{"compound": "aqueous cleavage of the Si-N bond of Si(OSi(OH)3)(OH)2-NHSiH3 (a cluster model of nitride with silica on it) by HF2⁻ with NH4⁺", "system": "associative route in 1 M pre-associated etchant with 3 extra explicit solvent waters", "method": "r²SCAN-D4/SMD//B3LYP-D4", "remark": "this method missed its lab check", "reactant-complex free energy at 25 °C, referenced to the free reactants [kJ mol⁻¹]": 0.5, "relative Gibbs energy of TS1 (Si-F formation, 25 °C, separated reactants taken as zero) [kJ mol⁻¹]": 31.2, "ΔG(separated reactants → intermediate adduct) at 25 °C [kJ mol⁻¹]": -14.5, "G_rel(TS2) at 25 °C (Si–N bond rupture, isolated reactants = 0) [kJ mol⁻¹]": -13.2, "Gibbs free energy of the product complex relative to the separated reactants at 25 °C [kJ mol⁻¹]": -51.2}